Simulation summary

AlAs$_{5}$In$_{4}$ (I-4); DFT (PBEsol); C44 37.78 GPa; Poisson's ratio (Voigt–Reuss–Hill average) 0.290; H$_{V}$ (empirical estimate) 4.310 GPa; v$_{L}$ (polycrystal) 4.266 km s⁻¹; transverse acoustic velocity v$_{T}$ in polycrystalline form 2.320 km s⁻¹; Debye temperature derived from elastic moduli 257.0 K
Al$_{3}$GaMg$_{4}$S$_{10}$ (Cm); HSE06+D3(BJ) (remark: doubtful: it includes the strain energy of another functional's geometry); enthalpy of mixing ΔH$_{mix}$ from the P-3m1 end members Mg$_{2}$Ga$_{2}$S$_{5}$ and Mg$_{2}$Al$_{2}$S$_{5}$ 0.064 meV per atom
AsGa$_{3}$In$_{2}$Sb$_{4}$ (R3m); DFT (PBEsol); V/N 29.7 Å³/atom
MgCd4S5 (R3m); DFT (PBEsol); V/N 24.4 Å³/atom
Bi$_{2}$Sc$_{6}$Zn (P-62m), neutral H at an interstitial site (H$_\text{i}$), 27-atom cell, μ$_{i}$ = μ$_{i}$(pure element); DFT (PBEsol); formation energy E$_{f}$ -1.10 eV
(0 1 0)-oriented Ag$_{2}$AlTe$_{3}$ surface (Cc), 19.9 Å thin film; hybrid DFT (HSE06) (remark: doubtful: it includes the strain energy of another functional's geometry); E$_{surf}$ 0.34 J m⁻²
Pd5Ni (C2/m); hybrid DFT (HSE06); magnetization M 0.49 Bohr magnetons per atom
F$_{6}$In$_{2}$MoNa (P4/mmm); DFT (r2SCAN); a 6.101 Å; lattice constant c 4.264 Å; density 4.839 g/cm³; average nearest-neighbor distance 2.263 Å; average bond length from Mo to its 6 closest atoms 2.066 Å